| compound | functional | distance from the central In to the ligand C atom [Å] | central In atomic charge from intrinsic atomic orbitals [e] | atoms-in-molecules (AIM) charge of the central In atom [e] |
|---|---|---|---|---|
| gaseous InEt | PBE0-D3(BJ) | 2.249 | 0.39 | 0.50 |